crystal  symmetry  functional  remark  ΔHf [eV/atom]
MgSc2SnO6  P-6m2, #187  optPBE-vdW  -  -2.86
NbV2Sn6  C222  SOGGA  doubtful: it includes the strain energy of another functional's geometry  -0.08